First-principles data

Q: What does r2SCAN shifted to the HSE06 gap give for trigonal SnScKF6 [P3]?
A: The static refractive index n(0) is 1.60, the electronic contribution to the dielectric constant is 2.57, the refractive index at 589 nm is 1.62, the long-wavelength birefringence is 0.065, the optical anisotropy Δn (589 nm) is 0.071 and the Abbe number is 38.

Task: estimate the r²SCAN result for tetragonal MgCu2O4 [I4_1/amd].
Answer: V/N 11 A^3/atom

Q: What does r2SCAN+rVV10 give for cubic HfAg3KS4 [P-43m]?
A: The S 3p-band center vs. VBM (occupied states) is -2.71 eV.

Q: What does r²SCAN give for orthorhombic Al4Pt2Sr [Pnma]?
A: The average Bader volume of Sr is 16.6 Å³, the average Bader volume of Pt is 35.6 Å³ and the average Bader volume of Al is 10.0 Å³.

Task: estimate the r2SCAN + spin-orbit coupling result for cubic PtRhFe4 [F-43m].
Answer: spin magnetisation 1.87 T

Task: estimate the r2SCAN+U shifted to the HSE06 gap result for orthorhombic AlCoMg14O16 [Pmmm].
Answer: static refractive index n(0) 1.75, electronic contribution to the dielectric constant 3.06, refractive index at 589 nm 1.77, long-wavelength birefringence 0.009, optical anisotropy Δn (589 nm) 0.011 and energy at which direct absorption first reaches 1 per micrometre 5.29 eV

Q: What does r²SCAN give for tetragonal Pt8Ge [I4/mmm]?
A: The germanium electric field gradient (Vzz) is 0.47 ×10²¹ V/m², the EFG asymmetry parameter η at the Ge site is 0.00, the size of the Ge NMR quadrupolar coupling CQ is 2.24 MHz and the Ge NQR frequency ν_NQR (highest line) is 0.374 MHz.

Q: What does HSE give for monoclinic SrB2S4 [Cc]?
A: The calculated Eg^dir is 3.87 eV and the calculated band-gap energy (incl. SOC) is 3.66 eV.

Q: What does r²SCAN give for orthorhombic CuLuRbS3 [Cmcm]?
A: The electronic density of states at the Fermi level N(EF) is 0.55 per eV per atom.

Task: estimate the r2SCAN+rVV10 result for rhombohedral Au3Pt3Te8 [R-3m].
Answer: Pt-5d N(EF) per eV per Pt atom 0.36, Au-5d N(EF) per eV per Au atom 0.20, Te-5s N(EF) per eV per Te atom 0.036 and Te-5p N(EF) per eV per Te atom 0.48

Task: estimate the r²SCAN result for tetragonal Al2IrRh [P4/mmm].
Answer: absorptive part of the interband relative permittivity at 3 eV 12 and absorptive part of the interband relative permittivity at 5 eV 6.4

Task: estimate the r2SCAN+rVV10 result for triclinic PaTlRb2I8 [P-1].
Answer: hull distance 27 meV atom⁻¹, cohesive energy of the solid 3.07 eV/atom, ρ_calc 4.94 g cm⁻³ and formation energy E_f calculated with spin–orbit coupling (SOC) -1.178 eV/atom